DFT results

[r²SCAN] amorphous Ga-Zn-O with Ga:Zn = 1:1, Zn atom (bonded to 4 O at 1.88 to 2.12 Å), defect-free quenched configuration #6 (remark: such values missed their lab check; a learned potential made the glass): quadrupole coupling C_Q of ⁶⁷Zn = 26.2 MHz, field-gradient asymmetry η = 0.83
[r2SCAN+rVV10] bare anatase TiO2(001) surface, etch step *TiF2 + HF(g) → *TiF2-F + H (on 1 F) (HF splitting its H-F bond; once the site has reacted with 2 HF), 1.28 nm² surface cell (remark: not checked against measurements; a barrierless path may exist; a higher saddle may lie on the way; a lower path may exist; the saddle may be that of another motion; the surface is metastable, as it has a lower form): activation barrier (from the adsorbed state) = 1.40 eV, transition-state energy (relative to the separated reactants) = 0.56 eV
[HSE06-D3(BJ)//r2SCAN+rVV10] otherwise clean AlN(10-10), reaction C2H5* + H* → C2H6(g) (recombinative desorption) at two top atoms that face each other across a trough (Al-C2H5 and N-H), 1.23 nm² cell (remark: its k-points omit Γ, so the gap may be too wide): calculated gap of the thin slab with its surface states (after the step, with any gaseous product gone) = 4.17 eV, highest occupied level of the slab (after the step, with any gaseous product gone, relative to vacuum) = -6.33 eV, lowest unoccupied level of the slab (after the step, with any gaseous product gone, relative to vacuum) = -2.16 eV
[HSE] near-interface N vacancy in Al2SiO5/GaN(0001), 6.2 Å deep in GaN from interface 2, the N-polar (000-1) face of GaN in contact with Al2SiO5, 4-fold Ga coordinated (remark: one site in one model; shallow levels aren't counted): stable charge with the Fermi level at the VBM of GaN = 3 e, stable charge with the Fermi level at the CBM of GaN = -1 e
[transition-state theory on RPBE with r2SCAN+rVV10's prefactor] a single Ta adatom on Ir(111) under 3% of biaxial tension (remark: not checked against measurements): rate per path of hopping in the easiest direction (25 °C) = 800 s⁻¹, rate per path of hopping in the easiest direction (100 °C) = 65000 s⁻¹, rate per path of hopping in the easiest direction (250 °C) = 9.7e+06 s⁻¹, rate per path of hopping in the easiest direction (400 °C) = 1.6e+08 s⁻¹
[r2SCAN on HSE06 geometries] HZO (HfZrO4) [Pc], chromium substituting for hafnium (Cr_Hf), polar orthorhombic phase, Hf and Zr in alternate (001) planes, charge -2, spin 2, about C1 symmetry, nucleus: Zr with 7 O at 2.05 to 2.24 Å, 3.39 Å from the atom with the most spin: net spin on the atom (in its Voronoi cell) = 0.006 electrons
[r2SCAN+rVV10] otherwise clean GaN(10-10), reaction N2H4(g) + C2H5* → N2H3* + C2H6(g) (exchange with a surface group; the molecule's H atom bonds to the surface group's C atom, and the rest of the molecule stays on the surface) at a surface Ga atom, a neighbouring N bears H, 1.32 nm² cell: Bader charge of the reacting Ga atom at the transition state = 1.66 e, Bader charge of the reacting C atom at the transition state = -0.35 e, Bader charge of the reacting N atom at the transition state = -0.89 e, Bader charge of the reacting H atom at the transition state = 0.26 e
[rev-vdW-DF2] hydroxylated monoclinic HfO2(-111), with 2.3 terminal OH and 2.3 bridging OH per nm², band of the bend of OH bonded to two Hf (the lower in wavenumber of 2 such; 3 modes per cell) at the reacting site before the step O-H* + TaCl5 → O-TaCl4* + HCl, 1.3 nm² cell (remark: not checked against measurements): infrared intensity (per cell, field normal to the surface) = 69 km/mol
[HSE] interstitial O near the interfaces of Hf0.5Zr0.5O2 on an interfacial SiO2 layer on Si(001), 1.5 Å into the amorphous SiO2 from interface 2, the first interface of SiO2 with Hf0.5Zr0.5O2, bonded to 1 O + 1 Si at charge 0, bonded to 2 Si at charge -2 (remark: one site in one model; one charge is only metastable; the defect moves or rebonds away from this site; not converged with the cell's size; its depth differs with its charge; this method missed its lab check; includes rebonding): mass-weighted displacement ΔQ between the charge states (-1/-2) = 16.6 amu^½ Å
[LC-ωPBE-D3(BJ)/SMD//B3LYP-D4] the aqueous cleavage of the Ti-N bond of Ti(OH)3-NHTi(OH)3 (a cluster model of the oxidised surface of a nitride of Ti) by HF2⁻ with NH4⁺, 3 further explicit waters, etchant at 1 mol/L, its parts already together, a path on which the metal first binds the new group (remark: this method missed its lab check; rough, as its top isn't a saddle; the metal has fewer neighbors than in many solids, so may react far more easily than its film; the metal may hold too few waters; ωB97M-V's barriers on metals are below measured ones; forms with a further bridge, which can be much lower, were left out): Gibbs energy barrier at 25 °C (largest rise from the reactants or any minimum reached first) = 29.0 kJ/mol, log10 of the Eyring rate per bond in s⁻¹ (25 °C, 1 mol/L of preassociated etchant) = 7.7
[HSE06 on r2SCAN geometries] amorphous mixed oxide of indium, gallium and zinc in the atomic proportions 3:1:1, In atom (with a share of the trapped electrons; neighbours O at 2.12, 2.16, 2.18 and 2.44 Å; nearest metal Ga at 2.70 Å; 1.44 Å from the defect) at an O vacancy with one H 2.9 Å away (charge -1; as H on metal; the missing O was bonded to 2 In, 1 Ga and 1 Zn; the metals nearest to the vacant site are In at 1.4 Å, Ga at 1.7 Å, In at 2.5 Å, Zn at 2.5 Å and In at 3.6 Å) (remark: such values missed their lab check, which had only other elements; a learned potential made the glass; metals trap two of the electrons, and in HSE06 such forms are almost never as stable as charge +1): quadrupole coupling C_Q of ¹¹⁵In = -226 MHz, field-gradient asymmetry η = 0.56
[HSE06-D3(BJ)//r2SCAN+rVV10] amorphous SiO2 with 4.1 OH per nm², reaction O-H* + O-Mg(EtCp)* → (O)2Mg* + EtCpH (later ligand exchange; following O-H* + Mg(EtCp)2 → O-Mg(EtCp)* + EtCpH; the grafted Mg is bonded to one O and one OH of the surface), 1.45 nm² cell (remark: one patch of a glass that a learned potential made): calculated gap of the thin slab with its surface states (before the step) = 4.43 eV, highest occupied level of the slab (before the step, relative to vacuum) = -6.03 eV, lowest unoccupied level of the slab (before the step, relative to vacuum) = -1.61 eV, calculated gap of the thin slab with its surface states (at the transition state) = 5.25 eV, calculated gap of the thin slab with its surface states (after the step, with any gaseous product gone) = 5.42 eV, highest occupied level of the slab (after the step, with any gaseous product gone, relative to vacuum) = -8.45 eV
[r2SCAN+rVV10] Sr adatom on a free-standing 1T-HfS2 monolayer containing a single top-layer S vacancy (remark: this method missed its lab check; the path didn't fully converge): energy relative to the free atom (at the transition state for passing through) = -0.06 eV, energy relative to bulk Sr (at the transition state for passing through) = 1.91 eV, energy relative to an adatom on the pristine sheet (at the transition state for passing through) = 3.61 eV
[r2SCAN on r2SCAN+rVV10 geometries] bixbyite In2O3 exposing an adsorbate-free (111) plane, surface In atom (bonded to 5 O, and to N of the adsorbate; 1.2 Å below the adsorbate-free surface's top heavy atom) beside intact adsorbed SiMe3(NMe2), adsorption density 0.56 nm⁻²: Bader charge of In (ground state) = 1.90 e, Bader charge of In (with the core hole, counting its charge) = 2.31 e
[HISS] substitutional indium (In_Hf) near the interface in an amorphous HfO2-on-In3GaZn2O8 stack, both layers amorphous, site 0.7 Å deep on the a-HfO2 side of interface 2, coordinated by 8 O, EF = E_VBM(a-In3GaZn2O8), μ_In from tetragonal In and μ_Hf from hcp Hf (remark: one site in one model; a hybrid's energy for a metal is a doubtful reference; not checked against measurements): formation energy (charge 0) = 8.24 eV, formation energy (charge -1) = 9.73 eV
[HSE] substitutional nitrogen (N_O) near the interface in an amorphous SiO2-on-InGaZnO4 stack, both layers amorphous, distance to interface 1 = 1.3 Å, in a-InGaZnO4, nearest neighbors 1 × Ga, 2 × In (remark: one site in one model; a metastable level; not converged with the cell's size; this method missed its lab check; includes rebonding): vertical level above valence band of amorphous InGaZnO4 (charge 0 to +1) = -0.14 eV, relaxation energy after the vertical transition (charge 0 to +1) = 1.41 eV, mass-weighted displacement ΔQ between the charge states (+1/0) = 11.9 amu^½ Å
[r²SCAN] amorphous In-Ga-O with In:Ga = 1:5, O atom (bonded to 3 Ga; 2.62 Å from the defect) at an O vacancy holding one H (charge -1; as H on metal; the missing O was bonded to 3 Ga; nearest metals Ga at 1.8 Å, Ga at 1.8 Å, Ga at 2.0 Å, Ga at 3.3 Å and Ga at 3.6 Å) (remark: not checked against measurements; a learned potential made the glass; metals trap two of the electrons, and in HSE06 such forms are almost never as stable as charge +1; without the cell's charged background, about 0.2 eV higher per unit of positive charge; with the core hole its sign may differ): initial-state O 1s binding-energy shift (relative to its element's mean in the defect-free film) = -0.37 eV, initial-state O 1s binding-energy shift (relative to the same atom without the defect) = -0.17 eV
[r2SCAN+rVV10] planar-constrained hexagonal h-GaN with 16.7% of the cations replaced by Mg and 16.7% by Si, 0% biaxial strain relative to the wurtzite phase's (0001) plane, one Ga32Mg8Si8N48 SQS cell (remark: the same calculation in HSE06 missed its lab check): calculated band gap (counting any defect levels) = 2.1 eV
[r2SCAN on r2SCAN+rVV10 geometries] p(2×1)-O/Mo(110) (0.5 ML, threefold hollow), C atom (in C6H14N; bonded to H, N and 2 C; C-N 1.49 Å, C-C 1.53 to 1.54 Å) of the adsorbed product of the step SiH3(NiPr2) → SiH3* + NiPr2*, adsorption density 0.89 nm⁻² (remark: the product may have lower forms): Bader charge of C (ground state) = 0.35 e, Bader charge of C (with the core hole, counting its charge) = -0.69 e, adsorbate's gain of Bader electrons with the core hole (which overstates the charge transfer) = 0.51
[ωB97M-V/SMD//B3LYP-D4] aqueous-phase reaction between Br2 and Cd(OH)(SeH)(H2O)2 forming CdBr(OH)(H2O)2 and SeHBr, 1 M undissociated species in pure water, implicit solvent only (remark: checked against only a few measurements): Gibbs energy of reaction at 25 °C = -114.0 kJ/mol, electronic energy of reaction = -113.8 kJ/mol
[transition-state theory on r2SCAN+rVV10] bare GaP(110), etch step CF4(g) → CF3 (near the surface, with no covalent bond to it) + F (on 1 Ga) (CF4 breaking its C-F bond), 1.25 nm² cell (remark: not checked against measurements; a spin crossing wasn't calculated): log10 of the rate of crossing the barrier in s⁻¹ (from the gas at 1 Torr, per free site, 25 °C) = -26.6, log10 of the rate of crossing the barrier in s⁻¹ (from the gas at 1 Torr, per free site, 250 °C) = -13.4, log10 of the rate of crossing the barrier in s⁻¹ (from the gas at 1 Torr, per free site, 600 °C) = -6.1, log10 of the rate constant of crossing the barrier in s⁻¹ (from the adsorbed state, 25 °C) = -20.0, log10 of the rate constant of crossing the barrier in s⁻¹ (from the adsorbed state, 250 °C) = -5.6
[r2SCAN molecular dynamics] Si(100)-(2×1):F with one F per dimer Si atom, one impact of a neutral 25 eV Ne atom, at normal incidence onto a 0 K slab, aimed 0.1 Å from the highest Si, flight line 0.59 Å from F (height 1.5 Å above the top) and 0.10 Å from Si (at the top) (remark: one trajectory, not a mean): greatest depth of the Ne (below the host's highest atom, negative above it) = -1.51 Å, closest approach of the projectile to any F atom = 1.31 Å, closest approach of the projectile to any Si atom = 1.92 Å, greatest recoil energy of any of the slab's Si atoms = 7.52 eV, greatest recoil energy of any of the slab's F atoms = 15.07 eV
[DD-RSH-CAM] BiSbTe3 [P2/m], B on Te's site, an ordered alloy, on the 2n site with 1 Sb + 2 Bi neighbours at a mean 3.04 Å (remark: this charge state isn't settled): distance from the B atom to its nearest neighbour, Te (charge -1) = 2.29 Å, displacement of the B atom from the lattice site (charge -1) = 0.37 Å, distance from the B atom to its nearest neighbour, Te (charge -3) = 2.27 Å, displacement of the B atom from the lattice site (charge -3) = 0.49 Å
[HISS] N replacing one Si atom near the interface of the HfO2/Si(001) stack after H addition, depth 1.8 Å in the Si, upper (001) face against HfO2, interface 1 (remark: one site in one model; one charge is only metastable; includes a wider rearrangement of the stack; its depth differs with its charge; the same calculation in HSE06 missed its lab check): transition level above valence band of Si (0/-2) = 1.60 eV